At the ωB97X-D3(BJ) level, gaseous SnH2F⁻ (singlet, anion of: fluorodihydridotin) shows a harmonic vibrational frequency of mode 1 of 6 (ascending order) of 463 cm-1, a harmonic vibrational frequency of mode 2 of 6 (ascending order) of 551 cm-1, a harmonic vibrational frequency of mode 3 of 6 (ascending order) of 593 cm-1, a harmonic vibrational frequency of mode 4 of 6 (ascending order) of 777 cm-1, a harmonic vibrational frequency of mode 5 of 6 (ascending order) of 1577 cm-1 and a harmonic vibrational frequency of mode 6 of 6 (ascending order) of 1586 cm-1.

At the rev-vdW-DF2 level, cyclo[CCH(O)CHCHCH]* on Rh(211) (remark: this method missed its lab check) shows a ΔE$_f$ (vs. H$_2$O(g), CH$_4$(g), H$_2$(g)) of 5.05 eV.

According to PBEsol ΔSCF on r2SCAN+rVV10 geometries, a surface C atom (bonded to 3 H, and to C of the adsorbate; 1.1 Å below the adsorbate-free surface's top heavy atom) beside reacted acetylacetone (enol) (turned into C6H11O2 (with CH3 from the slab, on Si)) on TMS-functionalized α-cristobalite SiO$_2$(101) with 2.4 O-TMS and 2.4 OH per nm² (coverage 0.61 × 10¹⁴ cm⁻²) (remark: its lab check passed, but had no case like this; one of several forms of this termination; other products may be lower) has a C 1s binding energy (referenced to the vacuum level of the adsorbate-free surface, calibrated to one measured line) of 289.11 eV.

At the r2SCAN on HSE06 geometries level, a substitutional Co impurity at the Ga site (CoGa) in ZnGaInO$_4$ (P2/m, No. 10) (Ga and Zn ordered in rows, charge 0, spin 2, about Cs symmetry, nucleus: O with 1 Co at 1.87 Å, 1 Ga at 1.89 Å and 1 Zn at 2.01 Å, 1.87 Å from the atom with the most spin, mean of 2 alike) (remark: in a test radical the isotropic part was over 25% off the all-electron value) shows a ¹⁷O Fermi contact term of -19.6 MHz and an anisotropic ¹⁷O hyperfine coupling constant b (A∥ = a + 2b) of -3.15 MHz.

According to ωB97M-V//r2SCAN+rVV10, the reaction RuCp2 → Ru(C5H5)* + C5H5* (RuCp2 = bis(cyclopentadienyl)ruthenium) on amorphous HfO2 with 6.7 OH per nm² (1.19 nm² cell) (remark: not checked against measurements; one patch of a glass that a learned potential made) has a ΔE$_r$ for forming the adsorbed products from the non-interacting reactants of 0.99 eV.

According to transition-state theory on rev-vdW-DF2//r2SCAN+rVV10, the reaction hexyne → C6H9* + H* (by C-H scission, with the H going to the surface's N; hexyne = 3-hexyne) on clean TiN(100) surface (supercell area 1.16 nm², p$_{gas}$ = 10 Pa) (remark: this method missed its lab check on sticking probabilities; the product can fall back, so it assumes a further step that takes 1 s; with estimated vibrations) has a log10 of the net turnover frequency in s⁻¹ at 150 °C, neglecting competing reactions of -11.0, a log10 of the net turnover frequency in s⁻¹ at 250 °C, neglecting competing reactions of -11.5, a log10 of the net turnover frequency in s⁻¹ at 350 °C, neglecting competing reactions of -11.8 and a log10 of the net turnover frequency in s⁻¹ at 450 °C, neglecting competing reactions of -11.9.

At the DD-RSH-CAM level, a Ti interstitial (Ti$_{i}$) in ZrHfO$_4$ (P-1, No. 2) (atomically ordered alloy) (remark: a lower state may be missing; this method missed its lab check on levels) shows a PL band width W(300 K) for electron capture by the +4 state of 0.79 eV.

At the DD-r2SCAN level, S on O's site in MgO (Fm-3m) (in its lowest form at each charge) (remark: not checked against measurements) shows a (+/0) thermodynamic transition level above the valence band edge of 1.53 eV, a ∂(ε(+1/0) − E$_{VBM}$)/∂P of 5 meV/GPa and a pressure dependence of the (+1/0) level depth below E$_C$, d(E$_C$ − E$_T$)/dP of 59 meV/GPa.

According to transition-state theory on HSE06-D3(BJ)//r2SCAN+rVV10 with a CCSD(T) cluster correction, the etch step (*C)3Si(OH) + HF(g) + H2O(g) → (*C)3SiF + H2O(g) + H2O(g) (HF replacing OH, with H2O as the proton's relay) on 4H-SiC(0001) slab with one OH adsorbed on each top-layer Si atom (lateral cell size: 0.98 nm²) (remark: r2SCAN+rVV10 missed its lab check on barriers; on the hexagonally stacked one of this polytype's two terraces) has a log10 of the rate constant in s⁻¹ for reaction from the adsorbed state at 25 °C of -17.7, a log10 of the rate constant in s⁻¹ for reaction from the adsorbed state at 250 °C of -5.5 and a log10 of the rate constant in s⁻¹ for reaction from the adsorbed state at 600 °C of 0.8.

At the HSE06-D3//r2SCAN+rVV10 level, NH2 adsorbed on Si(100)-(2×1), with one NH2 and one H on each dimer, and every NH2 on the same side of the row (molecular adsorption, coverage 0.85 nm⁻²) (remark: not checked against measurements; at best metastable, as a reacted form is lower in r2SCAN+rVV10; a bond of the surface opens) shows an adsorption energy E$_{ads}$ (negative = exothermic) of -1.86 eV.

At the ωB97M(2) with measured sublimation enthalpies and rev-vdW-DF2's formation energy of the solid level, the reaction 3 Ni(CH2CHCH2)2(g) + SiH4(g) → Ni3Si(s) + 5 CH3CHCH2(g) + CH2CCH2(g) (remark: the same calculation in ωB97M-V missed its lab check) shows a ΔH$_r$ at 298 K of -1.68 eV.

According to optB88-vdW//rev-vdW-DF2, an atomic oxygen adsorbate layer on the Sc/Si-terminated ScSi(010) slab (bulk cell with c < a < b) (periodic surface cell of 1.16 square nanometres) (remark: not checked against measurements; the surface itself rearranges; at best metastable in rev-vdW-DF2; the program warned about an electronic state; may be far too high, as forms that rebuild the surface were set aside) has an adlayer formation energy per adsorbate at 16.3/nm², with gas-phase O$_2$ as the reference state of -4.24 eV.

At the LAK + Boltzmann transport with a constant mean free path level, alpha-La (geometry optimized at the r²SCAN level) (remark: the same calculation in r2SCAN missed its lab check; the structure isn't fully relaxed; the lattice has imaginary phonons at 295 K in one or more functionals) shows an ordinary low-field Hall coefficient R$_H$ for B ∥ a at 295 K (negative for electrons) of -2.06 ×10⁻¹⁰ m³/C, a normal Hall coefficient at 295 K in a weak magnetic field parallel to c (negative for n-type conduction) of -3.72 ×10⁻¹⁰ m³/C and a directional mean of the ordinary Hall coefficient for ω$_{cτ}$ ≪ 1 at 295 K (R$_H$ < 0 for electrons) of -2.61 ×10⁻¹⁰ m³/C.

According to r2SCAN+rVV10//rev-vdW-DF2, the reaction CH2NH* → CH2N* + H* on Al/Ni-terminated NiAl(110) (remark: the same calculation in rev-vdW-DF2 missed its lab check) has an E$_a$ from the adsorbed reactant of 0.96 eV and a transition-state level on the energy profile, with the gas-phase reactant as zero of -0.43 eV.

According to CCSD(T)//PBE0-D3(BJ), the gas-phase reaction As(vinyl)3 → AsH(vinyl)2 + C2H2 (remark: not checked against measurements) has a H$_{TS}$ − H$_{reactants}$ at 298 K, single step of 346.2 kJ mol⁻¹.

According to r2SCAN, vacancy-trapped oxygen in Nb (Im-3m, No. 229) (oxygen uptake from H$_2$O with H$_2$ evolution, at a site bordered by 5 Nb, counting the cost of creating the vacancy) (remark: not checked against measurements) has a solution energy without ZPE correction of 0.25 eV and a dissolution energy including zero-point vibrational energy of 0.02 eV.